compound & space group & theory & mean density of states in a window of roughly ±0.4 eV centred on E$_{F}$ [states/eV per atom] \\
\hline
tetragonal AgCRuY$_{2}$ & P4/mmm, no. 123 & HSEsol & 0.366 \\